First-principles data

optB88-vdW//r²SCAN+rVV10 gives the reaction O-[C3H9Si]* + Si(OH)(OtBu)3 → O-Si(OtBu)3* + [C3H9Si]OH (Si(OH)(OtBu)3 = tris(tert-butoxy)(hydroxy)silane) at a full inhibitor layer of (dimethylamino)trimethylsilane (bound by SiMe3(NMe2) + H* → SiC3H9* + C2H7N; 2.8 per nm²), less one molecule per cell, on a-SiO₂ (4.1 OH/nm²) (1.45 nm² cell) (remark: not checked against measurements; a higher saddle may lie on the way; one patch of a glass that a learned potential made; the slab has a lower form) a transition-state energy relative to the separated reactants of 2.12 eV and a barrier height measured from the adsorbed state of 3.42 eV.
transition-state theory on rev-vdW-DF2//r²SCAN+rVV10 predicts that the reaction O-H* + MoO2Cl2 → O-MoO2Cl* + HCl at a full inhibitor layer of (dimethylamino)trimethylsilane (bound by SiMe3(NMe2) + H* → SiC3H9* + C2H7N; 3.1 per nm²) on hydroxylated monoclinic HfO2(-111), with 2.3 terminal OH and 2.3 bridging OH per nm² (1.31 nm² cell, gas at 10 Pa) (remark: not checked against measurements; from a constrained structure, not a true saddle; the products lie above the transition state; with estimated vibrations) has a log10(k/s⁻¹) from the adsorbed state at 400 °C of 1.3.